Calculated properties

InNi2PdSb (P3m1, No. 156) (+3% biaxial strain in (0001), no Poisson relaxation) was studied in r2SCAN, where its average distance from each atom to its closest neighbor equals 2.580 angstrom, its minimum first-shell coordination distance d_min of In equals 2.640 angstrom and its distance from indium to the furthest atom in its first coordination sphere equals 2.876 angstrom.

Fe7Cr6 (R-3m) (on the lattice of Fe7Mo6) was studied in PBEsol (remark: doubtful), where its average distance from each atom to its closest neighbor equals 2.445 angstrom and its average distance from the Cr site to its first coordination shell equals 2.766 angstrom.

Ag8Ta (I4/mmm, No. 139) (+1.6% biaxial strain in (001), no Poisson relaxation) was studied in PBEsol, where its average distance from each atom to its closest neighbor equals 2.849 angstrom, its minimum first-shell coordination distance d_min of Ag equals 2.841 angstrom and its distance from silver to the furthest atom in its first coordination sphere equals 3.024 angstrom.

SrBaP2F10 (Imm2, No. 44) (in the BaSrB2F10 lattice) was studied in r2SCAN, where its average distance from each atom to its closest neighbor equals 1.833 angstrom and its mean distance d_avg of the 4 nearest atoms from the P site equals 1.628 angstrom.

Cu3Rh (I4/mmm, No. 139) (strained +2.4% in shear between [100] and [001]) was studied in r2SCAN, where its average distance from each atom to its closest neighbor equals 2.538 angstrom, its minimum first-shell coordination distance d_min of Cu equals 2.535 angstrom and its distance from copper to the furthest atom in its first coordination sphere equals 2.620 angstrom.

Ge2Sn3S6Se4 (P3m1, No. 156) (in the Ti2Sn3S6Se4 lattice) was studied in r²SCAN+D3(BJ), where its average distance from each atom to its closest neighbor equals 2.553 angstrom and its mean distance d_avg of the 6 nearest atoms from the Ge site equals 2.521 angstrom.

Within r2SCAN, Al4NiPt2Ru (Cmmm, No. 65) (+2% biaxial strain in (010), no Poisson relaxation) is found to have an average distance from each atom to its closest neighbor of 2.592 angstrom, a minimum first-shell coordination distance d_min of Ru of 2.589 angstrom and a distance from ruthenium to the furthest atom in its first coordination sphere of 3.132 angstrom.

Within PBEsol, GaSb (P2/m, No. 10) (in the GaBi lattice) is found to have an average distance from each atom to its closest neighbor of 3.272 angstrom and a mean distance d_avg of the 12 nearest atoms from the Sb site of 3.290 angstrom.

Within r2SCAN, Cd5SnSeTe5 (Cm, No. 8) (in the SnGe5SeTe5 lattice) is found to have an average distance from each atom to its closest neighbor of 2.984 angstrom and a mean distance d_avg of the 6 nearest atoms from the Cd site of 3.043 angstrom.

alpha-SnSe (Pnma) (+3.6% shear strain between [100] and [010]) was studied in r²SCAN+rVV10, where its average distance from each atom to its closest neighbor equals 2.754 angstrom, its minimum first-shell coordination distance d_min of Se equals 2.754 angstrom and its distance from selenium to the furthest atom in its first coordination sphere equals 2.777 angstrom.

Zr2CrWN4 (C2/m) (on the lattice of Zr2TiWN4) was studied in r2SCAN, where its average distance from each atom to its closest neighbor equals 2.160 angstrom and its mean distance d_avg of the 6 nearest atoms from the Cr site equals 2.118 angstrom.